Relaxed structures from a DFT study of interstitial O near the interface of SiO2 on the polar faces of 4H-SiC (model 3)

They can include metastable forms and reference structures, such as a clean host or a free molecule. Learned potentials proposed many of the starting structures, and made any amorphous part.

A periodic cell (C182H16O125Si238, charge +1, net moment 1 μB), relaxed in HSE06:
561
Lattice="10.6704 11.089 0 -11.524 11.089 0 -0.2774 0.1456 26.3739" pbc="T T T"
C 4.111 4.492 0.618
C 3.272 7.48 0.594
C 3.692 15.588 0.611
C 2.843 18.579 0.595
C -0.972 3.013 0.743
C 5.504 9.642 0.69
C -5.593 9.651 0.686
C -3.494 11.881 0.676
C 7.6 11.877 0.687
C -6.5 12.616 0.712
C 4.599 12.616 0.71
C -1.397 14.104 0.737
C -4.399 14.853 0.688
C 6.706 14.856 0.685
C 0.033 0.056 0.759
C 1.952 2.184 0.761
C 1.148 5.221 0.758
C -1.805 5.968 0.807
C -4.788 6.713 0.769
C 6.306 6.708 0.772
C 0.33 8.172 0.801
C -2.589 8.981 0.825
C 8.508 8.98 0.821
C -8.691 10.415 0.841
C 2.409 10.412 0.838
C -0.391 11.144 0.754
C 1.528 13.273 0.753
C 0.725 16.312 0.753
C -2.232 17.059 0.796
C -0.097 19.263 0.8
Si -7.816 13.84 1.249
Si 3.284 13.843 1.241
Si 0.721 3.498 1.349
Si -2.253 4.244 1.332
Si 2.86 5.739 1.274
Si -6.09 7.945 1.304
Si 5.006 7.939 1.31
Si -6.916 10.887 1.289
Si 4.184 10.885 1.288
Si -1.755 12.355 1.279
Si 9.34 12.354 1.285
Si -4.792 13.117 1.316
Si 6.307 13.118 1.317
Si 0.297 14.589 1.343
Si -2.682 15.333 1.324
Si -5.685 16.07 1.311
Si 5.418 16.073 1.308
Si 2.436 16.833 1.269
Si -0.109 6.457 1.378
Si -3.072 7.206 1.357
Si 2.027 8.658 1.376
Si -0.871 9.447 1.413
Si -3.925 10.186 1.37
Si 7.171 10.181 1.375
Si -0.536 17.547 1.372
Si -3.501 18.294 1.352
Si 1.598 19.751 1.38
Si -1.299 20.536 1.414
Si -9.904 11.635 1.631
Si 1.197 11.635 1.626
C 0.743 3.499 3.241
C -2.246 4.237 3.226
C 2.881 5.731 3.186
C -3.084 7.217 3.24
C -6.091 7.943 3.202
C 5.005 7.941 3.206
C -3.934 10.164 3.243
C 7.163 10.162 3.247
C -6.933 10.888 3.203
C 4.166 10.888 3.203
C -1.796 12.366 3.203
C 9.299 12.365 3.209
C -4.8 13.111 3.204
C 6.298 13.112 3.207
C -7.806 13.85 3.174
C 3.294 13.852 3.169
C 0.318 14.589 3.235
C -2.673 15.327 3.218
C -5.671 16.069 3.201
C 5.43 16.07 3.199
C 2.456 16.821 3.182
C -3.511 18.305 3.236
C -0.1 6.46 3.261
C 2.038 8.666 3.264
C -0.922 9.427 3.289
C -0.527 17.549 3.255
C 1.61 19.756 3.266
C -1.35 20.515 3.29
C -9.913 11.633 3.421
C 1.186 11.633 3.417
Si 2.455 4.002 3.832
Si -3.524 5.476 3.84
Si 4.579 6.216 3.834
Si -4.377 8.434 3.848
Si 6.719 8.432 3.85
Si -5.226 11.388 3.846
Si 5.871 11.387 3.849
Si -3.087 13.599 3.835
Si 8.009 13.598 3.841
Si -6.091 14.345 3.82
Si 5.007 14.346 3.82
Si 2.03 15.092 3.828
Si -3.952 16.564 3.836
Si 4.155 17.306 3.831
Si 0.307 1.794 3.911
Si -0.536 4.737 3.865
Si 1.608 6.945 3.873
Si -1.374 7.698 3.881
Si -7.357 9.17 3.861
Si 3.74 9.17 3.863
Si 0.767 9.887 3.944
Si -2.22 10.654 3.871
Si 8.876 10.653 3.875
Si -8.182 12.138 3.888
Si 2.917 12.139 3.886
Si -0.118 12.883 3.905
Si -0.962 15.826 3.859
Si 1.181 18.033 3.87
Si -1.801 18.785 3.879
Si 0.338 20.975 3.947
C 2.459 4.001 5.737
C -3.521 5.476 5.739
C 4.584 6.217 5.731
C -4.377 8.429 5.744
C 6.72 8.428 5.744
C -5.225 11.384 5.739
C 5.873 11.384 5.744
C -3.088 13.602 5.733
C 8.008 13.601 5.741
C -6.084 14.346 5.72
C 5.015 14.346 5.722
C 2.036 15.09 5.733
C -3.948 16.564 5.733
C 4.16 17.306 5.73
C 0.318 1.788 5.791
C -0.528 4.74 5.761
C 1.61 6.952 5.767
C -1.378 7.696 5.773
C -7.358 9.174 5.756
C 3.739 9.175 5.759
C 0.762 9.902 5.817
C -2.229 10.649 5.763
C 8.868 10.648 5.768
C -8.195 12.135 5.773
C 2.903 12.136 5.774
C -0.107 12.878 5.785
C -0.953 15.829 5.753
C 1.185 18.039 5.763
C -1.805 18.783 5.769
C 0.334 20.99 5.819
Si -4.801 13.112 6.343
Si 6.296 13.111 6.348
Si -5.66 16.073 6.345
Si 5.438 16.072 6.346
Si 0.756 3.514 6.385
Si -2.235 4.243 6.355
Si 2.886 5.721 6.373
Si -0.096 6.466 6.387
Si -3.09 7.201 6.364
Si -6.084 7.937 6.366
Si 5.013 7.936 6.368
Si 2.041 8.67 6.407
Si -0.952 9.418 6.405
Si 7.156 10.148 6.367
Si -3.942 10.151 6.362
Si -6.925 10.894 6.378
Si 4.171 10.894 6.381
Si -9.912 11.642 6.399
Si 1.185 11.643 6.399
Si -1.811 12.375 6.377
Si 9.286 12.373 6.384
Si -7.783 13.863 6.366
Si 3.315 13.864 6.367
Si 0.331 14.604 6.379
Si -2.661 15.333 6.35
Si 2.461 16.81 6.371
Si -0.522 17.553 6.383
Si -3.517 18.288 6.362
Si 1.614 19.758 6.405
Si -1.381 20.502 6.406
C -2.227 4.247 8.243
C -3.94 10.144 8.249
C -4.803 13.109 8.226
C 6.295 13.108 8.236
C -7.791 13.862 8.248
C -2.651 15.337 8.232
C -5.662 16.074 8.231
C 5.438 16.072 8.239
C -3.509 18.291 8.246
C 0.76 3.514 8.278
C 2.883 5.724 8.265
C -0.09 6.475 8.281
C -3.081 7.203 8.254
C -6.086 7.933 8.257
C 5.01 7.933 8.258
C 2.037 8.675 8.298
C -0.947 9.423 8.295
C 7.157 10.139 8.257
C -6.932 10.892 8.26
C 4.164 10.892 8.266
C -9.915 11.643 8.292
C 1.181 11.644 8.294
C -1.806 12.37 8.252
C 9.291 12.369 8.264
C 3.31 13.861 8.254
C 0.337 14.603 8.27
C 2.459 16.812 8.265
C -0.514 17.563 8.274
C 1.611 19.763 8.294
C -1.377 20.505 8.296
Si -3.941 3.751 8.833
Si -4.367 14.843 8.825
Si 2.043 2.282 8.913
Si -0.951 3.006 8.873
Si 4.153 4.489 8.882
Si 1.183 5.24 8.909
Si -1.794 5.975 8.875
Si -4.791 6.712 8.856
Si 6.309 6.711 8.859
Si 3.308 7.438 8.918
Si 0.332 8.198 8.939
Si -2.65 8.926 8.898
Si -5.65 9.659 8.874
Si 5.445 9.654 8.879
Si -8.636 10.401 8.907
Si 2.459 10.401 8.913
Si 10.57 11.14 8.915
Si -0.532 11.15 8.921
Si -3.514 11.875 8.85
Si 7.58 11.867 8.857
Si -6.519 12.627 8.863
Si 4.58 12.623 8.87
Si 1.613 13.372 8.91
Si -1.376 14.093 8.865
Si 3.727 15.579 8.883
Si 0.755 16.328 8.905
Si -2.222 17.068 8.871
Si 2.88 18.527 8.914
Si -0.095 19.282 8.937
Si -3.078 20.001 8.912
C -3.938 3.753 10.709
C -4.78 6.715 10.741
C -3.519 11.864 10.722
C 7.576 11.856 10.733
C -6.53 12.626 10.746
C -1.373 14.083 10.743
C -4.361 14.846 10.687
C -5.205 17.804 10.736
C -0.955 2.997 10.766
C 4.144 4.49 10.775
C 1.176 5.244 10.808
C -1.78 5.977 10.773
C 3.298 7.432 10.829
C -2.635 8.925 10.808
C 5.443 9.647 10.764
C -5.652 9.65 10.761
C -8.637 10.405 10.801
C 2.456 10.406 10.809
C -11.625 11.143 10.819
C -0.538 11.16 10.832
C 4.573 12.622 10.761
C -9.48 13.379 10.823
C 1.618 13.379 10.819
C 3.721 15.58 10.787
C 0.753 16.331 10.806
C -2.202 17.072 10.755
C 2.873 18.522 10.825
C -3.065 19.992 10.825
C 0.337 8.212 10.861
C -0.086 19.296 10.857
Si -2.227 4.246 11.315
Si -5.226 4.987 11.291
Si -4.802 13.116 11.266
Si 6.296 13.105 11.286
Si -2.643 15.337 11.295
Si -5.649 16.075 11.291
Si 0.743 3.521 11.405
Si -3.068 7.193 11.368
Si -6.078 7.924 11.377
Si 5.024 7.915 11.381
Si 7.155 10.13 11.375
Si -3.942 10.151 11.367
Si -6.923 10.896 11.378
Si 4.173 10.885 11.386
Si -9.909 11.647 11.423
Si 1.181 11.651 11.429
Si -1.856 12.388 11.415
Si 9.26 12.358 11.383
Si 0.311 14.608 11.4
Si -3.499 18.244 11.423
Si 2.873 5.703 11.471
Si -0.08 6.482 11.456
Si -9.046 8.699 11.481
Si 2.052 8.697 11.489
Si -0.941 9.449 11.5
Si -7.762 13.87 11.461
Si 3.327 13.863 11.451
Si 2.442 16.797 11.47
Si -0.512 17.566 11.454
Si -1.37 20.52 11.5
C -5.238 4.991 13.148
C -4.807 13.095 13.074
C 6.309 13.095 13.117
C -2.614 15.349 13.114
C -5.667 16.08 13.104
C -2.227 4.242 13.204
C -3.953 10.126 13.243
C 7.144 10.104 13.248
C 0.702 3.528 13.284
C -3.056 7.174 13.293
C -6.069 7.886 13.252
C 5.028 7.879 13.253
C -6.901 10.891 13.261
C 4.193 10.882 13.271
C -9.906 11.679 13.306
C 1.182 11.688 13.312
C -1.911 12.402 13.339
C 9.229 12.351 13.295
C 0.284 14.615 13.28
C -3.493 18.194 13.346
C 2.861 5.68 13.432
C -0.065 6.495 13.373
C -9.011 8.729 13.414
C 2.083 8.726 13.428
C -7.728 13.876 13.442
C 3.364 13.872 13.428
C 2.439 16.773 13.432
C -0.485 17.579 13.374
C -0.936 9.478 13.462
C -1.361 20.544 13.462
Si -3.542 5.43 13.657
Si 7.958 13.615 13.749
Si 0.265 1.793 13.818
Si 6.742 8.342 13.827
Si -4.367 8.389 13.816
Si -5.197 11.437 13.755
Si 5.898 11.398 13.782
Si -0.187 12.895 13.831
Si -3.242 13.753 13.84
Si -0.568 4.776 13.911
Si 4.634 6.136 13.853
Si -7.241 9.175 13.948
Si -8.156 12.118 13.909
Si 2.932 12.109 13.91
Si -5.872 14.398 13.872
Si 5.174 14.369 13.852
Si -1.014 15.855 13.88
Si -3.987 16.356 13.86
Si 4.189 17.251 13.88
Si 2.39 3.918 14.035
Si 1.652 7.001 14.039
Si -1.364 7.712 13.99
Si 3.86 9.155 13.961
Si 8.785 10.635 13.98
Si -2.316 10.679 13.982
Si 1.955 15.012 14.03
Si 1.22 18.098 14.028
Si -1.808 18.77 14
Si -10.285 9.996 14.055
Si 0.814 10.006 14.061
C -4.36 14.825 15.082
O 0.074 1.871 15.423
O -4.383 8.24 15.436
O 6.713 8.235 15.448
O 6.008 11.584 15.398
O -5.068 11.653 15.369
O -0.336 12.973 15.441
O 7.499 13.965 15.368
C 6.365 14.642 15.386
O -0.873 4.876 15.528
O 4.856 5.919 15.459
H -1.443 7.662 15.467
O -8.104 11.928 15.53
O 2.996 11.94 15.532
O -1.33 15.922 15.507
O 4.426 17.014 15.484
H -1.829 18.747 15.482
O 4.237 9.122 15.588
O -6.852 9.15 15.572
O -2.634 10.691 15.613
O 8.463 10.681 15.608
O 2.034 3.63 15.659
O 1.74 7.188 15.677
O -10.083 10.248 15.696
O 1.015 10.261 15.703
O 1.629 14.731 15.657
O 1.346 18.316 15.66
H -4.356 14.82 16.166
H 6.159 15.103 16.345
Si -3.979 11.117 16.434
Si 0.994 2.643 16.5
Si 5.561 8.712 16.48
Si -5.531 8.751 16.466
Si 7.118 11.063 16.458
Si 0.586 13.752 16.507
Si -9.13 11.257 16.585
Si 1.969 11.27 16.591
Si -0.581 4.886 17.119
Si 4.714 6.019 17.057
Si -1.023 15.986 17.094
Si 4.256 17.162 17.083
Si 1.862 6.752 17.235
O -4.775 9.949 17.245
Si 1.413 17.881 17.218
O 6.32 9.9 17.274
O -9.839 12.533 17.31
O 1.277 12.554 17.32
O -3.619 12.3 17.447
O -0.019 3.417 17.491
O 0.607 5.848 17.533
O 3.179 5.873 17.47
O 5.229 7.498 17.487
O -5.885 7.551 17.484
O 7.493 12.207 17.504
O -0.413 14.542 17.498
O 0.139 16.995 17.464
O 2.724 16.995 17.48
O -8.386 10.539 17.808
O 2.711 10.548 17.813
O -6.023 15.914 17.779
O 5.04 15.982 17.833
O -1.771 5.503 18.028
O -2.2 16.58 18.035
O 1.827 7.849 18.419
O 1.381 18.962 18.413
O 6.568 14.24 18.932
Si -3.917 12.746 18.951
Si 7.159 12.736 18.968
O -4.475 14.259 19.012
Si -5.79 15.181 19.2
Si 5.286 15.18 19.219
O -0.582 7.646 19.43
Si -8.514 10.534 19.425
Si 2.573 10.539 19.429
O -1.014 18.739 19.433
Si -1.473 6.277 19.454
Si -1.904 17.367 19.453
O -7.043 14.258 19.637
O 4.027 14.265 19.646
Si 0.915 8.217 19.723
O -4.994 11.763 19.668
O 6.085 11.771 19.71
Si 0.479 19.318 19.727
O -9.938 9.838 19.841
O 1.154 9.828 19.831
O -2.519 12.651 19.759
O 8.542 12.726 19.804
O -7.264 9.612 19.909
O 3.825 9.63 19.924
O -2.925 6.696 20.003
O -3.354 17.795 19.993
O -8.452 12.029 20.057
O 2.621 12.034 20.065
O -5.533 16.318 20.312
O -5.074 5.183 20.358
O -0.699 5.173 20.366
O -1.128 16.279 20.382
O -5.239 7.836 20.514
O 5.869 7.881 20.495
Si -4.316 6.542 20.797
Si -7.669 13.264 20.764
Si 3.401 13.269 20.775
Si -4.757 17.658 20.769
Si -6.322 8.926 21.032
Si 4.77 8.939 21.039
O 1.366 7.627 21.171
O 0.936 18.72 21.17
Si -5.237 11.679 21.28
Si 5.835 11.692 21.319
Si -2.451 12.731 21.366
Si 8.602 12.797 21.411
O -5.498 10.147 21.724
O -6.489 12.615 21.664
O 4.576 12.627 21.685
O -1.703 3.204 21.85
Si -0.744 4.496 21.831
O 5.571 10.16 21.76
O -8.588 14.134 21.76
O 2.479 14.147 21.76
O -2.051 14.216 21.791
Si -1.174 15.56 21.826
O -7.29 8.146 22.05
O 3.815 8.123 22.041
O -1.404 11.684 21.994
O 9.678 11.769 22.023
O -3.911 12.312 21.956
O 7.154 12.338 21.998
O 2.786 5.693 22.094
O 2.369 16.801 22.102
Si 2.473 7.27 22.3
O -4.423 17.49 22.346
Si 2.042 18.377 22.305
O 0.697 4.123 22.424
O -3.968 6.373 22.37
O 0.269 15.259 22.456
Si 2.295 4.246 22.623
Si 1.868 15.357 22.633
O -1.43 5.576 22.797
O -1.938 16.56 22.811
O -2.311 9.587 23.281
O 8.744 9.659 23.281
Si -2.833 5.977 23.44
Si -1.588 11.027 23.45
Si -3.303 17.091 23.428
Si 9.494 11.082 23.465
O 2.034 7.585 23.864
O 1.594 18.699 23.865
O -0.122 11.042 24.124
O -11.229 11.053 24.128
O 2.688 4.186 24.209
O 2.289 15.286 24.21
O -2.471 7.247 24.348
O -2.831 18.377 24.264
Si -3.032 8.728 24.445
Si -3.448 19.83 24.432
O -3.304 4.861 24.479
O -4.64 8.66 24.531
O -2.512 11.874 24.457
O 8.593 11.937 24.488
O -3.861 16.078 24.526
O 6.474 8.606 24.554
O -6.284 15.141 24.64
O 4.86 15.251 24.618
O -7.135 9.121 24.7
O 3.98 9.084 24.698
O -5.166 11.141 24.69
O 5.968 11.082 24.685
O 6.663 13.498 24.688
O -4.312 13.55 24.67
O 4.083 6.377 24.772
O 3.645 17.505 24.772
Si 3.9 4.797 25.12
Si -7.929 7.743 25.058
Si 3.182 7.709 25.057
Si 3.491 15.923 25.116
Si -5.716 9.698 25.204
Si 5.397 9.656 25.211
Si -3.931 12.091 25.194
Si 7.154 12.075 25.21
Si -4.787 14.967 25.211
Si 6.33 14.962 25.203
Si -10.705 11.491 25.58
Si 0.397 11.487 25.575
O 1.362 1.97 25.736
O 0.938 13.057 25.729
O -2.543 9.408 25.816
O 8.559 9.411 25.812
O -9.36 10.557 25.808
O 1.744 10.556 25.806
H -1.215 3.183 26.02
H 0.817 5.358 26.034
H -5.046 6.863 26.048
H -6.774 12.746 25.988
H 4.332 12.744 25.986
H -1.639 14.273 26.013
H 0.393 16.45 26.029
H -2.051 6.131 26.092
H 6.047 6.853 26.052
H 0.051 8.327 26.078
H -2.479 17.225 26.08
H -0.375 19.422 26.078
